Simulation summary

Crystal  Symmetry  Functional  Remark  Alloy formation enthalpy from the Fm-3m parent compounds PbS and SnS [meV/atom]
Sn3PbS4  Pm-3m, No. 221  PBE0  doubtful: it includes the strain energy of another functional's geometry  25.76